According to PET-MAD-S 1.6 (machine-learned potential), CdZnTe2 in R3m has a c44 of 16.22 GPa, a Poisson's ratio ν_H in the Hill approximation of 0.307, an aggregate compressional wave velocity V_P of 3.423 km/s, a polycrystalline shear wave velocity of 1.807 km/s and a Debye temperature derived from elastic moduli of 189.9 K.
According to SevenNet-0 (machine-learned potential), trigonal VTaCN in P3m1 has a c44 of 45.61 GPa.